{"compound": "B diffusion along the Σ11 (332)[1-10] symmetric tilt grain boundary in bcc Mo", "method": "RPBE", "remark": "the same calculation in r2SCAN missed its lab check", "ΔE for moving the solute from its most stable bulk Mo site to the segregation site (negative = downhill) [eV]": -2.11}
{"compound": "CHCF2 adsorbed on Ir(100)", "method": "rev-vdW-DF2", "Bader charge on the adsorbate (net) [e]": -0.49, "work function change upon adsorption at one adsorbate per 1.19 nm² [eV]": 0.09, "top harmonic vibrational frequency of the adsorbed species [cm⁻¹]": 2967}
{"compound": "GaAs", "system": "As vacancy neighboring a Zn atom occupying a Ga lattice site, net spin 1 μB at charge +1 and 0 μB at charge 0, in a metastable form at charge 0", "method": "DD-r²SCAN", "remark": "one charge is never the lowest (negative U); one vibration describes it poorly; such barriers missed their lab check, and real ones can be far lower", "height of the crossing point above the initial-state minimum in the configuration coordinate diagram, hole capture at q = 0 [eV]": 0.15}
{"compound": "hexagonal La2O3", "system": "interstitial O neighboring a H interstitial defect, charge +1, at a 6-fold site of O, C1 symmetry, local vibrational mode: the 3rd highest of 4, mainly a stretch of O-O", "method": "r2SCAN meta-GGA", "fraction of the mode's kinetic energy on one O atom 1.46 Å from the defect O atom": 0.51, "proportion of the vibrational mode's kinetic energy localised on the oxygen of the defect": 0.49, "vibration angle of the defect's O atom with respect to the c-axis [°]": 59}
{"compound": "α-quartz SiO2", "space_group": "P3221", "system": "C on Si's site next to S on O's site, charge +1, spin 1/2, about C1 symmetry, nucleus: O with 2 Si at 1.61 to 1.62 Å, 2.96 Å from the atom with the most spin", "method": "HSE06 hybrid DFT", "isotropic hyperfine interaction with the oxygen-17 nucleus [MHz]": -1.55, "anisotropic ¹⁷O hyperfine coupling constant b (A∥ = a + 2b) [MHz]": -3.79, "electric quadrupole interaction constant eQV_zz/h of O-17 [MHz]": -5.11, "nuclear quadrupole coupling asymmetry η": 0.23, "net unpaired spin inside the atomic Voronoi polyhedron [electrons]": 0.021, "integrated p spin density inside the atomic PAW sphere [electrons]": 0.017}
{"compound": "amorphous SiOCN with 11% H (modelled as Si40O40N18C10H14)", "system": "reaction Si-C + CH3OH → Si-OCH3 + H-C of one molecule with one Si-C bond, lowest found in a search over such bonds", "method": "r²SCAN+rVV10", "remark": "barely checked against measurements; the glass is a bond-switching model; probably about 0.2 eV too low, to judge by coupled cluster on molecules", "TS energy (relative to the isolated molecule and bare glass) [eV]": 0.37}
{"compound": "C on O's site with added F near the interface of amorphous HfO2 on amorphous In2O3", "system": "2.3 Å into the amorphous In2O3 from interface 1", "method": "TASK", "remark": "one site in one model; one charge is only metastable; the glass itself may hold the carrier; includes a wider rearrangement of the stack; an unsure charge correction; its depth differs with its charge; the same calculation in HSE06 missed its lab check", "E(+5/+3) − EV, with EV of amorphous In2O3 [eV]": 2.17}
{"compound": "the reaction MoOCl4* + SiI3* → MoOCl3* + SiClI3* on Si-terminated hexagonal MoSi2(10-11)", "method": "RPBE//rev-vdW-DF2", "remark": "this method puts whole depositions too far uphill; the surface itself rearranges; an adsorbate has partly split", "ΔE_rxn (species adsorbed separately) [eV]": -0.12}